Calculated properties

WC gives Y3ScCu4 (space group Im-3m) (remark: doubtful: it includes the strain energy of another functional's geometry) an alloy formation enthalpy from the Pm-3m parent compounds YCu and ScCu of 21.75 meV atom⁻¹.